formula	symmetry	case	method	remark	result
orthorhombic Ni2AgCu5	Pmm2, no. 25	under uniaxial strain of -3% in the [100] direction	DFT (PBEsol)	-	density of states within about 0.2 eV of the Fermi level 0.508 states/eV per atom; energy relative to the unstrained cell 6.171 meV/atom; uniaxial stress, positive in tension -5.931 GPa
hexagonal VSe	P63/mmc, no. 194	+2.4% strain along [1-100], no Poisson relaxation	DFT-LDA	not the ground state	density of states within about 0.2 eV of the Fermi level 1.081 states/eV per atom; mean Fermi velocity 2.180 10⁵ m/s; spin polarisation near the Fermi level 63.26 %; largest spin moment on one atom 2.818 μB
MnP-type PdSi	Pnma, no. 62	+2.25% strain along [010], no Poisson relaxation	optB88-vdW	-	density of states within about 0.2 eV of the Fermi level 0.242 states/eV per atom
tetragonal Ti4NiAg	P4/mmm, no. 123	-2% (110) biaxial strain	OFR2	-	density of states within about 0.2 eV of the Fermi level 0.651 states/eV per atom
monoclinic Ag2Cu3Al5	Cm, no. 8	-2.4% (100) biaxial strain	r2SCAN meta-GGA	-	density of states within about 0.2 eV of the Fermi level 0.217 states/eV per atom; mean in-plane stress, positive in tension -5.434 GPa
rhombohedral CrTi2HfN4	R3m, no. 160	at 2 GPa	DFT (PBEsol)	-	density of states within about 0.2 eV of the Fermi level 0.328 states/eV per atom; spin polarisation near the Fermi level -21.88 %; largest spin moment on one atom 2.091 μB
trigonal SrCd5Bi4	P-3m1, no. 164	under uniaxial strain of -0.5% in the [11-20] direction	HSE06 hybrid DFT	-	density of states within about 0.2 eV of the Fermi level 0.182 states/eV per atom
trigonal Ti2WPt3	P3m1, no. 156	at 6 GPa	r2SCAN meta-GGA	doubtful: the average over energy may be far from the value at the Fermi level itself, and can even change the other way	density of states within about 0.2 eV of the Fermi level 0.699 states/eV per atom